First-principles data

We ran LDA on Mg$_3$Hf$_5$ZrIn$_3$ in P$\bar{1}$ and found that its near-Fermi-level density of states (DOS, window half-width ≈ 0.4 eV) is 0.840 states/eV per atom. When ScAlB$_4$ in P6/mmm ((1,1) superlattice) is calculated with PBEsol, the near-Fermi-level density of states (DOS, window half-width ≈ 0.4 eV) is 0.190 states/eV per atom, the G$_H$ is 132.5 GPa, the E$_{Hill}$ is 325.6 GPa, the single-crystal elastic constant C11 is 560.6 GPa, the single-crystal elastic constant C12 is 57.09 GPa and the single-crystal elastic constant C13 is 45.73 GPa. When NbV$_5$In$_2$ in I4/mmm is calculated with PBEsol, the near-Fermi-level density of states (DOS, window half-width ≈ 0.4 eV) is 0.803 states/eV per atom, the Γ-point frequency of the computational cell's topmost phonon branch is 294.7 1/cm and the mixing enthalpy with respect to P4/mmm Nb$_3$In and P4/mmm V$_3$In is 24.93 meV atom⁻¹. When Nb2CuAg3 in P-6m2 is calculated with rSCAN, the near-Fermi-level density of states (DOS, window half-width ≈ 0.4 eV) is 0.368 states/eV per atom.